Computed values

Calculations on the OV⁰ defect in cubic SiC with one carbon atom in a back position at a strain of (+2, +2, −2)% with r²SCAN with broken-symmetry determinants yield an E_singlet − E_triplet of 0.10 eV.
Calculations on the NV⁻ center in 3C-SiC (2.24% ¹³C, 2% ²⁹Si) with a side Ge atom under (−2, −2, 0)% strain with r²SCAN broken-symmetry total energies yield an E_singlet − E_triplet of 0.20 eV.
With r²SCAN with broken-symmetry determinants, we obtain for the NV⁻ center in diamond with 1.4% ¹³C under (−1.8, −1.8, −1.8)% strain an E_singlet − E_triplet of 0.30 eV.